{"compound": "monoclinic V₂O₃(SeO₃)₂", "space_group": "P2₁/c", "system": "Cl substitutional on O (Cl_O), 4e Wyckoff site, (x, y, z) = (0.06, 0.54, 0.84)", "method": "r²SCAN+rVV10 with HSE06 band edges", "remark": "further charges may be stable", "transition level above valence band (+1/0) [eV]": 2.41, "transition level below conduction band (+1/0) [eV]": 0.89}
{"compound": "rhombohedral BiSc(BO₃)₂", "space_group": "R3̄", "system": "Pb substitutional on Bi (Pb_Bi)", "method": "HSE", "transition level above valence band (+1/-1) [eV]": 1.26, "transition level below conduction band (+1/-1) [eV]": 3.86}
{"compound": "Be2Si2AsP3", "space_group": "C2", "system": "interstitial H, in the growth that favours it most", "method": "r²SCAN with HSE06 band edges", "formation energy with Fermi level at valence band top (charge +1) [eV]": 1.01, "formation energy with Fermi level at valence band top (charge -1) [eV]": 3.34}
{"compound": "monoclinic lanthanum zirconate", "space_group": "C2/m", "system": "interstitial Zr (Zrᵢ)", "method": "r²SCAN with HSE06 band edges", "remark": "further charges may be stable", "zero phonon line (hole capture at charge +3) [eV]": 3.16, "relaxation energy (hole capture at charge +3) [eV]": 0.90, "mean phonon energy (hole capture at charge +3) [meV]": 66, "lower bound on the Huang Rhys factor (hole capture at charge +3)": 13.6, "classical barrier to nonradiative capture (hole capture at charge +3) [eV]": 1.43, "emission peak if radiative (hole capture at charge +3) [eV]": 2.27}
{"compound": "tetragonal ZrSnTe", "space_group": "P4/nmm", "system": "(100)-oriented surface, terminated by half a layer of ZrSnTe over ZrSnTe", "method": "r²SCAN", "outer atoms move out from slab middle (Zr) [Å]": -0.57, "outer atoms move out from slab middle (Sn) [Å]": 0.09, "outer atoms move out from slab middle (Te) [Å]": -0.01}
{"compound": "orthorhombic ordered Hg₀.₅Cd₀.₅S", "space_group": "Pmn2₁", "system": "(010)-oriented surface, terminated by half a layer of HgS over HgS and, on the other side, terminated by half a layer of HgS over CdS", "method": "r²SCAN+rVV10", "mean surface energy [J/m²]": 0.51, "mean tensile surface stress averaged over directions [N/m]": 0.1}
{"compound": "La₀.₅Dy₁.₅O₃", "space_group": "Ia3̄", "system": "random-alloy phase", "method": "r²SCAN", "mean nearest neighbour distances (La–O) [Å]": 2.41, "mean nearest neighbour distances (Dy–O) [Å]": 2.30}
{"compound": "cubic lanthanum stannate", "space_group": "Fd3̄m", "system": "neutral vacant O site (Va_O), 48f site at (0.42, 0.12, 0.12), O-rich conditions", "method": "r²SCAN", "unrelaxed formation energy [eV]": 5.23, "change of net moment [μB]": 0.0}
{"compound": "petedunnite (CaZnSi2O6)", "space_group": "C2/c", "system": "Ho on Ca's site, in the growth that favours it most", "method": "r²SCAN with HSE06 band edges", "remark": "further charges may be stable", "formation energy with Fermi level at valence band top (charge +1) [eV]": -2.86, "formation energy with Fermi level at valence band top (charge -1) [eV]": 8.38}
{"compound": "orthorhombic Sc₂Pt", "space_group": "Pnma", "system": "(100)-oriented surface, terminated by Sc over Sc and Pt", "method": "r²SCAN", "surface energy [J/m2]": 1.5}
{"compound": "cubic Ba₄MnSn₃O₁₂", "space_group": "Im3̄m", "system": "(110)-oriented surface, terminated by half a layer of O over Ba₂Sn₂O₂, from the bulk band edges", "method": "r²SCAN+U", "electron affinity [eV]": 5.1}
{"compound": "orthorhombic Cu₂SiS₃", "space_group": "Cmc2₁", "system": "Al substitutional on Si (Al_Si), in the growth environment that most promotes this defect", "method": "r²SCAN with HSE06 band edges", "formation energy with Fermi level in mid gap [eV]": 0.02}
{"compound": "perovskite lanthanum yttrium oxide", "system": "vacant O site (Va_O), Wyckoff position 8d at (0.19, 0.57, 0.69)", "method": "r²SCAN with HSE06 band edges", "remark": "further charges may be stable", "transition level above valence band (-1/-2) [eV]": 5.48, "transition level below conduction band (-1/-2) [eV]": 0.83}
{"compound": "Mg₃(BO₃)₂", "space_group": "Pnnm", "system": "samarium-for-magnesium substitution, site 4f at 0 0.5 0.19", "method": "r²SCAN with HSE06 band edges", "remark": "further charges may be stable", "emission width at 300 K (hole capture at charge -1) [eV]": 1.10}
{"compound": "Hg₀.₃₇₁Zn₀.₆₂₉Te", "space_group": "F4̄3m", "system": "random-alloy phase", "method": "r²SCAN+rVV10", "volume [Å³/atom]": 30}
{"compound": "monoclinic SrGa₄O₇", "space_group": "C2/c", "system": "(110)-oriented surface, terminated by GaO over O, from the bulk band edges", "method": "HSE", "electron affinity [eV]": 2.8}
{"compound": "triclinic C₇H₁₂Li₂O₁₁S", "space_group": "P1̄", "system": "(100)-oriented surface, terminated by half a layer of H over half a layer of H₄O₄, H, HO, 2 C, half a layer of H and O", "method": "r²SCAN+rVV10", "tensile surface stress averaged over directions [N/m]": 0.1}
{"compound": "cubic tin disulfide", "space_group": "Fd3̄m", "system": "(100)-oriented surface, terminated by SnS₂ over SnS₂, from the bulk band edges", "method": "r²SCAN", "ionization potential [eV]": 6.8, "experiment": "SnS2 (P-3m1): ionisation energy = 6.44 eV (single crystal, 300 K, slight surface contamination, possible band bending, XPS)"}
{"compound": "CaAu2GeS4", "space_group": "I222", "method": "HSE", "theoretical layer band gap [eV]": 3.02}
{"compound": "Ca6Sb2AsP", "space_group": "P21/c", "system": "O on Sb's site", "method": "r²SCAN+rVV10 with HSE06 band edges", "zero phonon line (hole capture at charge 0) [eV]": 1.14, "relaxation energy (hole capture at charge 0) [eV]": 0.47, "mean phonon energy (hole capture at charge 0) [meV]": 26, "lower bound on the Huang Rhys factor (hole capture at charge 0)": 17.9, "classical barrier to nonradiative capture (hole capture at charge 0) [eV]": 0.23, "emission peak if radiative (hole capture at charge 0) [eV]": 0.67}
{"compound": "half-Heusler DyPdBi", "system": "vacant Dy site (Va_Dy), in the growth environment that most promotes this defect", "method": "r²SCAN with HSE06 band edges", "formation energy with Fermi level at valence band top (charge 0) [eV]": 1.12, "formation energy with Fermi level at valence band top (charge -1) [eV]": 1.13, "formation energy with Fermi level at valence band top (charge -2) [eV]": 1.17, "formation energy with Fermi level at valence band top (charge -3) [eV]": 1.24}
{"compound": "cubic ordered Mg₀.₁₂₅Zn₀.₈₇₅Se", "space_group": "F4̄3m", "system": "Hf substitutional on Mg (Hf_Mg), in the growth environment that most promotes this defect", "method": "r²SCAN with HSE06 band edges", "remark": "further charges may be stable", "formation energy with Fermi level at valence band top (charge +2) [eV]": -1.44, "formation energy with Fermi level at valence band top (charge +1) [eV]": 0.28}
{"compound": "iridarsenite (iridium diarsenide)", "system": "neutral vacant As site (Va_As), Wyckoff 4e, x = 0.35, y = 0.63, z = 0.13, arsenic-rich growth conditions", "method": "r²SCAN", "unrelaxed formation energy [eV]": 4.28}
{"compound": "α-quartz germania", "space_group": "P3₁21", "system": "Mg substitutional on Ge (Mg_Ge)", "method": "HSE", "remark": "the host may rearrange around Mg_Ge(+1); the host may rearrange around Mg_Ge(+2)", "transition level above valence band (+2/+1) [eV]": 0.68, "transition level below conduction band (+2/+1) [eV]": 4.78}